Calculated properties

DFT-PBEsol predicts that a Ca2Pt2GaSn3(010) slab in Cm, no. 8 (8.7 Å film) has an average nearest-neighbour interatomic distance of 2.721 Å, a distance between the top and bottom atomic planes of the slab of 7.110 Å and a separation of the closest pair of atoms of 2.496 Å.
HSE06+D3 predicts that a sheet of BiRhBr6 in C2 (1 layer) has an average nearest-neighbour interatomic distance of 2.540 Å, a separation of the outermost nuclei along the surface normal of 2.991 Å and an a of 6.858 Å.
DFT-PBEsol gives the (0001) surface of hexagonal Gd2O3 in P-3m1 (5.8 Å film) an average nearest-neighbour interatomic distance of 2.303 Å, a distance between the top and bottom atomic planes of the slab of 4.172 Å and a separation of the closest pair of atoms of 2.232 Å.
DFT (r2SCAN) predicts that an arsenopyrite-type IrN2(001) slab (4.6 Å film) has an average nearest-neighbour interatomic distance of 1.535 Å, a distance between the top and bottom atomic planes of the slab of 2.810 Å and a separation of the closest pair of atoms of 1.287 Å.
DFT (r2SCAN) gives a Ti4MoIr3(100) slab in I4/mmm, no. 139 (10.9 Å film) an average nearest-neighbour interatomic distance of 2.618 Å, a distance between the top and bottom atomic planes of the slab of 8.913 Å and a separation of the closest pair of atoms of 2.514 Å.
DFT-PBEsol gives the (10-10) surface of La3MnGa3Ge2 in P-62m (18.7 Å film) (remark: not the ground state) an average nearest-neighbour interatomic distance of 2.765 Å, a distance between the top and bottom atomic planes of the slab of 17.28 Å and a separation of the closest pair of atoms of 2.661 Å.
hybrid DFT (HSE06) predicts that a LaAl3O6(001) slab in C2/c, no. 15 (5.4 Å film) has an average nearest-neighbour interatomic distance of 1.765 Å, a distance between the top and bottom atomic planes of the slab of 5.516 Å and a separation of the closest pair of atoms of 1.687 Å.
DFT (r2SCAN) predicts that the (110) surface of ZrIr2Zn in Fm-3m (4.4 Å film) has an average nearest-neighbour interatomic distance of 2.598 Å, a distance between the top and bottom atomic planes of the slab of 2.452 Å and a separation of the closest pair of atoms of 2.585 Å.
r2SCAN+D3(BJ) gives an ultrathin sheet of Ti2Mo3S10 in Cm, no. 8 (1 layer) an average nearest-neighbour interatomic distance of 2.405 Å, a separation of the outermost nuclei along the surface normal of 3.120 Å, an a of 3.227 Å and a b-axis length of 28.14 Å.
DFT-PBEsol predicts that the (10-11) surface of Co4Pd in R-3m (8.8 Å film) has an average nearest-neighbour interatomic distance of 2.387 Å, a distance between the top and bottom atomic planes of the slab of 7.793 Å and a separation of the closest pair of atoms of 2.318 Å.
DFT (r2SCAN) gives the (10-10) surface of La2AsBi in R-3m (7.7 Å film) an average nearest-neighbour interatomic distance of 2.986 Å, a distance between the top and bottom atomic planes of the slab of 7.523 Å and a separation of the closest pair of atoms of 2.811 Å.
DFT (r2SCAN) gives a Ba2PtSi(11-20) slab in R3m, no. 160 (4.3 Å film) an average nearest-neighbour interatomic distance of 2.740 Å, a distance between the top and bottom atomic planes of the slab of 2.566 Å and a separation of the closest pair of atoms of 2.369 Å.
hybrid DFT (HSE06) gives the (100) surface of Sr2In2O5 in C2/m (14.4 Å film) an average nearest-neighbour interatomic distance of 2.220 Å, a distance between the top and bottom atomic planes of the slab of 12.40 Å and a separation of the closest pair of atoms of 2.087 Å.
hybrid DFT (HSE06) predicts that the (010) surface of YScIn2N4 in P21/m (6.6 Å film) has an average nearest-neighbour interatomic distance of 2.128 Å, a distance between the top and bottom atomic planes of the slab of 5.255 Å and a separation of the closest pair of atoms of 2.026 Å.
hybrid DFT (HSE06) gives a TlMnCl3(001) slab in Pnma, no. 62 (14.4 Å film) an average nearest-neighbour interatomic distance of 2.627 Å, a distance between the top and bottom atomic planes of the slab of 13.41 Å and a separation of the closest pair of atoms of 2.430 Å.
DFT (r2SCAN) gives a TaMoO4(100) slab in Cmmm, no. 65 (3.5 Å film) an average nearest-neighbour interatomic distance of 1.953 Å, a distance between the top and bottom atomic planes of the slab of 2.618 Å and a separation of the closest pair of atoms of 1.925 Å.
DFT (r2SCAN) predicts that a SrAuAs(11-20) slab in P-6m2, no. 187 (6.7 Å film) has an average nearest-neighbour interatomic distance of 2.731 Å, a distance between the top and bottom atomic planes of the slab of 4.855 Å and a separation of the closest pair of atoms of 2.511 Å.
DFT (r2SCAN) gives a PdAu2Sn4(110) slab in C2/m, no. 12 (11.7 Å film) an average nearest-neighbour interatomic distance of 2.703 Å, a distance between the top and bottom atomic planes of the slab of 10.61 Å and a separation of the closest pair of atoms of 2.672 Å.
DFT (r2SCAN) predicts that an YCuP(11-20) slab in P-6m2, no. 187 (5.8 Å film) has an average nearest-neighbour interatomic distance of 2.473 Å, a distance between the top and bottom atomic planes of the slab of 3.950 Å and a separation of the closest pair of atoms of 2.258 Å.
DFT-PBEsol predicts that a (100) surface slab of Ti2Pt2In (about 7 Å thick (on the ordered crystal's own axes), with Au for the outermost Pt) has an average nearest-neighbour interatomic distance of 2.631 Å, a separation of the outermost nuclei along the surface normal of 5.904 Å and a distance from a substituted site to the nearest host atom in the film of 2.744 Å.
DFT (r2SCAN) predicts that an Ir2Pt(0001) slab in P-3m1, no. 164 (6.7 Å film) has an average nearest-neighbour interatomic distance of 2.702 Å, a distance between the top and bottom atomic planes of the slab of 4.378 Å and a separation of the closest pair of atoms of 2.702 Å.
DFT-PBEsol predicts that a (110) surface slab of Rh5Ni (about 8 Å thick ({100} on the underlying cubic axes), with Pt for the outermost Ni) has an average nearest-neighbour interatomic distance of 2.598 Å, a separation of the outermost nuclei along the surface normal of 5.708 Å and a distance from a substituted site to the nearest host atom in the film of 2.606 Å.
DFT (r2SCAN) predicts that a Nb2S(100) slab in C2/m, no. 12 (6.8 Å film) has an average nearest-neighbour interatomic distance of 2.563 Å, a distance between the top and bottom atomic planes of the slab of 4.735 Å and a separation of the closest pair of atoms of 2.517 Å.
DFT (r2SCAN) predicts that a ScZr2Rh4Zn(11-20) slab in R-3m, no. 166 (11.2 Å film) has an average nearest-neighbour interatomic distance of 2.676 Å, a distance between the top and bottom atomic planes of the slab of 9.423 Å and a separation of the closest pair of atoms of 2.574 Å.